## CoNiSi4 (C2/m), +6.75% shear strain between [010] and [001]
PET-MAD-S 1.6 (machine-learned potential) results
ΔE vs. the undeformed cell: 15.58 meV atom⁻¹
σ_shear: 5.768 GPa